Calculated properties

r2SCAN+rVV10 gives the reaction Ge-O-H* + SiH3(NiPr2) → Ge-O-SiH3* + HNiPr2 (next cycle's ligand exchange; following O-H* + GeCl4 → O-GeCl3* + HCl and then O-GeCl3* + H2O → O-GeCl2(OH)* + HCl and then O-GeCl2(OH)* + H2O → O-GeCl(OH)2* + HCl and then O-GeCl(OH)2* + H2O → O-Ge(OH)3* + HCl; the grafted Ge is bonded to one O of the surface) on (101) surface of α-cristobalite SiO₂ with 4.9 Q³ silanols per nm² (in-plane supercell area of 1.63 nm²) a vacuum-aligned highest occupied eigenvalue of the initial slab of -8.07 eV, a lowest unoccupied orbital energy of the unreacted slab on the vacuum scale of -1.61 eV, a highest occupied level of the slab relative to the vacuum level after the reaction and removal of any gaseous product of -7.90 eV and a position of the reacted slab's lowest empty electronic state relative to E_vac after release of any product gas of -1.88 eV.